SiC (P63mc), Ni on Si's site at the Si core of the Frank partial of vacancy type, 4H polytype, Burgers vector 1/4[0001], line along ⟨11-20⟩, fault plane (0001), lowest core structure found, one defect per 12.3 Å of line
functional: HSE06 on r2SCAN geometries
remark: the same calculation in r2SCAN missed its lab check in Si; the clean core has a lower form, which was corrected for
defect–dislocation binding energy for q = -1, positive for attraction: 2.35 eV
defect–dislocation binding energy for q = +1, positive for attraction: 3.02 eV
defect–dislocation binding energy for q = 0, positive for attraction: 2.64 eV